Computed values

With Stillinger-Weber (force field), we obtain for Cd4Zn3Se7 (Imm2) a min. optical phonon freq. at Γ (imag. as negative) of 47.20 cm⁻¹.

With PET-MAD-S 1.6 (machine-learned potential), we obtain for ordered Sc0.75Al0.25N (P4/mmm) a min. optical phonon freq. at Γ (imag. as negative) of -79.77 cm⁻¹.

With rigid-ion Morse (force field), we obtain for rutile tin dioxide (ε_[001] = -0.75%, uniaxial) a min. optical phonon freq. at Γ (imag. as negative) of 170.9 cm⁻¹.

With PET-OMat-S (machine-learned potential), we obtain for TaTiN2 (P-6) a min. optical phonon freq. at Γ (imag. as negative) of 149.7 cm⁻¹.

With vdW-DF-cx, we obtain for 1T-titanium diselenide ((0001) plane strained biaxially by +0.5%) a min. optical phonon freq. at Γ (imag. as negative) of 134.9 cm⁻¹.

With PET-OMat-S (machine-learned potential), we obtain for A15 Nb3Pt (Pm-3n) (at 2 GPa) a min. optical phonon freq. at Γ (imag. as negative) of 106.0 cm⁻¹.

Calculations on SnSbBr (P3m1) with rVV10 (remark: doubtful: it relaxed to a cell whose proportions differ from the given one's by over 8%) yield a min. optical phonon freq. at Γ (imag. as negative) of 37.94 cm⁻¹.

With rVV10, we obtain for PdSeS (P21/c) (ε_[001] = +1%, uniaxial) a min. optical phonon freq. at Γ (imag. as negative) of 27.97 cm⁻¹.